Formula & Symmetry & Method & Fermi-level density of states g(EF) in the presence of SOC [per eV per atom] \\
\hline
AcRh2Al5 & Immm & r2SCAN & 0.40 \\